Calculated properties

Q: What does PET-OMat-S (machine-learned potential) give for a (001) slab of fcc Yb (Fm-3m, #225) (t_film = 10.7 Å)?
A: The surface formation energy is 0.86 J m⁻².

Q: What does PET-MAD-S 1.6+D3(BJ) (machine-learned potential) give for a (001) slab of NaSb (P21/c, #14) (t_film = 5.6 Å)?
A: The surface formation energy is 0.37 J m⁻².

Task: estimate the PBEsol result for a (101) slab of Ni2B (I4/mcm, #140) (t_film = 8.1 Å) (remark: doubtful: it includes the strain energy of another functional's geometry).
Answer: surface formation energy 2.68 J m⁻²

Task: estimate the MACE-MPA-0 (machine-learned potential) result for the (010) surface of ZrTiSi4 (Amm2) (5.4 Å film).
Answer: surface formation energy 1.98 J m⁻²